Calculated properties

formula	symmetry	theory	result
triclinic V2BaO2F8	P-1	r²SCAN+rVV10	centroid of the Ba-projected phonon DOS 91 cm^-1; centroid of the V-projected phonon DOS 397 cm^-1; centroid of the O-projected phonon DOS 455 cm^-1; centroid of the F-projected phonon DOS 315 cm^-1
K2NiF4-type ZnK2F4	-	r2SCAN	centroid of the K-projected phonon DOS 131 cm^-1; centroid of the Zn-projected phonon DOS 202 cm^-1; centroid of the F-projected phonon DOS 237 cm^-1
beta-VO5S	-	r²SCAN+U	centroid of the V-projected phonon DOS 330 cm^-1; centroid of the S-projected phonon DOS 693 cm^-1; centroid of the O-projected phonon DOS 512 cm^-1
double perovskite IrMgSm2O6	-	r2SCAN	first moment of the normalized phonon density of states 335 cm^-1; Debye temperature from the mean lattice vibrational frequency 643 K; largest frequency gap in the phonon band structure 37 cm^-1; zero-point energy 62.3 meV per atom; cv at 298 K 0.320 kJ/(kg K)
rhombohedral Al2C3N6	R-3c	r2SCAN	centroid of the Al-projected phonon DOS 364 cm^-1; centroid of the C-projected phonon DOS 903 cm^-1; centroid of the N-projected phonon DOS 644 cm^-1
rhombohedral La6SbO12	R-3	r2SCAN	centroid of the La-projected phonon DOS 123 cm^-1; centroid of the Sb-projected phonon DOS 212 cm^-1; centroid of the O-projected phonon DOS 339 cm^-1
beta-HgB4O7	-	r2SCAN	centroid of the Hg-projected phonon DOS 74 cm^-1; centroid of the B-projected phonon DOS 840 cm^-1; centroid of the O-projected phonon DOS 600 cm^-1
rhombohedral Mo2NiBaO8	R-3	r²SCAN+U	centroid of the Ba-projected phonon DOS 72 cm^-1; centroid of the Ni-projected phonon DOS 212 cm^-1; centroid of the Mo-projected phonon DOS 290 cm^-1; centroid of the O-projected phonon DOS 437 cm^-1
HoPdBi	F-43m	r2SCAN	first moment of the normalized phonon density of states 106 cm^-1; Debye temperature from the mean lattice vibrational frequency 203 K; largest frequency gap in the phonon band structure 0 cm^-1; zero-point energy 19.7 meV per atom; cv at 298 K 0.152 kJ/(kg K)
CdZnTe2	P-4m2	r²SCAN+rVV10	centroid of the Cd-projected phonon DOS 99 cm^-1; centroid of the Zn-projected phonon DOS 133 cm^-1; centroid of the Te-projected phonon DOS 112 cm^-1
monoclinic V4Ga2O9	C2/c	r²SCAN+U	centroid of the Ga-projected phonon DOS 224 cm^-1; centroid of the V-projected phonon DOS 292 cm^-1; centroid of the O-projected phonon DOS 455 cm^-1
trigonal Al2K2Sb2O7	P-3m1	r2SCAN	centroid of the K-projected phonon DOS 117 cm^-1; centroid of the Al-projected phonon DOS 484 cm^-1; centroid of the Sb-projected phonon DOS 168 cm^-1; centroid of the O-projected phonon DOS 442 cm^-1
cubic NiCo7Si16	Fm-3m	r2SCAN	centroid of the Co-projected phonon DOS 252 cm^-1; centroid of the Ni-projected phonon DOS 232 cm^-1; centroid of the Si-projected phonon DOS 319 cm^-1
trigonal ZnB2C8N8	P-3m1	r²SCAN+rVV10	centroid of the Zn-projected phonon DOS 147 cm^-1; centroid of the B-projected phonon DOS 823 cm^-1; centroid of the C-projected phonon DOS 759 cm^-1; centroid of the N-projected phonon DOS 544 cm^-1
orthorhombic Au3K3Rb4O2	Immm	r2SCAN	centroid of the Rb-projected phonon DOS 66 cm^-1; centroid of the K-projected phonon DOS 100 cm^-1; centroid of the Au-projected phonon DOS 33 cm^-1; centroid of the O-projected phonon DOS 246 cm^-1
monoclinic NbLi2O3	C2/m	r2SCAN	centroid of the Li-projected phonon DOS 322 cm^-1; centroid of the Nb-projected phonon DOS 254 cm^-1; centroid of the O-projected phonon DOS 429 cm^-1